Simulation summary

α-cristobalite SiO2(101) surface with 4.9 single silanol groups/nm², reaction Ga-O-H* + Sn(NMe2)4 → Ga-O-Sn(NMe2)3* + HNMe2 (next cycle's ligand exchange; following O-H* + GaMe3 → O-GaMe2* + CH4 and then O-GaMe2* + H2O → O-GaMe(OH)* + CH4 and then O-GaMe(OH)* + H2O → O-Ga(OH)2* + CH4; the grafted Ga is bonded to one O and one OH of the surface), in-plane supercell area of 1.63 nm² | r²SCAN+rVV10 (remark: the starting surface has a lower form) | ΔZPE (adsorbed reactants → transition state): -0.12 eV | zero-point energy of the transition state relative to that of the isolated reactants: -0.05 eV | ZPE correction to the reaction energy from separated reactants to separated products: 0.02 eV
H-Ge(111) surface with each top Ge atom singly terminated, etch step (*Ge)SiH2F + HF(g) → *GeH + SiH2F2(g) (HF breaking the last Si-Ge back bond), simulation cell of 1.25 nm² | r²SCAN+rVV10 | ZPE correction to Ea (adsorbed state → TS): -0.11 eV | ZPE(TS) − ZPE(separated reactants): -0.05 eV | zero-point contribution to the adsorption energy of the reactant: 0.06 eV | ZPE correction to the reaction energy (separated reactants → separated products): 0.02 eV